Computed values

PET-OMat-S (machine-learned potential) run on Pd6NiBi (P4/mmm), +2% uniaxial strain along [001] finished: E_strain = 1.193 meV atom⁻¹, σ_uniaxial (tensile > 0) = 1.199 GPa
PBEsol run on MgAl2O4 spinel (Fd-3m), -0.75% uniaxial strain along [111] finished: median optical excitation energy = 12.53 eV, E_strain = 0.642 meV atom⁻¹, σ_uniaxial (tensile > 0) = -2.582 GPa